Calculated properties

formula; space group; system; functional; remark; lowest zone-center optical phonon frequency (negative if imaginary) [cm⁻¹]
cubic Na3AgO; Pm-3m, #221; -; MACE-MPA-0 (machine-learned potential); -; 80.36
tetragonal ordered Zr0.5Hf0.5N; P4/mmm, #123; -; PET-OMat-S (machine-learned potential); -; 169.4
rhombohedral CaZnAsBr; R3m, #160; -; MACE-MPA-0 (machine-learned potential); doubtful: it relaxed to a cell whose proportions differ from the given one's by over 8%; -93.71
cubic TlPbI3 (thallium lead triiodide); Pm-3m, #221; -; rVV10; -; -38.86
trigonal HfTaZrN3; P3m1, #156; -; PET-OMat-S (machine-learned potential); -; 99.50
hexagonal LaCd2; P6/mmm, #191; -; DFT (PBEsol); -; 72.58
rhombohedral Sb; R-3m; -2.25% uniaxial strain along [1-100], other dimensions held; DFT (r2SCAN); -; 106.6
TaIr3; Pm-3m; on the lattice of HfIr3; DFT (PBEsol); -; 117.7
trigonal InGa3Te2Se2; P3m1, #156; -2.4% isotropic strain within the (0001) plane; SevenNet-0+D3(BJ) (machine-learned potential); -; 14.77
TeO3; R-3c; +3.38% shear strain between [0001] and [11-20]; DFT (r2SCAN); -; 220.8
tetragonal Cs2PbSnI6; P4/mmm, #123; -; DFT (PBE); -; -36.63
monoclinic In2GaSb2P; Cm, #8; -; PET-MAD-S 1.6 (machine-learned potential); -; 52.20